{"formula": "AlN(10-10) surface without adsorbates", "case": "reaction GeH4(g) → GeH3* + H* (dissociative adsorption; GeH3 goes to the N atom and H to the Al atom) at two bonded surface atoms (bare Al and bare N), 1.23 nm² cell", "xc": "r2SCAN+rVV10", "Ge-N distance at the transition state (a bond that the reaction forms) [Å]": 2.36, "H-Al distance at the transition state (a bond that the reaction forms) [Å]": 1.75, "Ge-H distance at the transition state (a bond that the reaction breaks) [Å]": 1.71, "lower bound on the transition state's imaginary frequency [cm-1]": 163}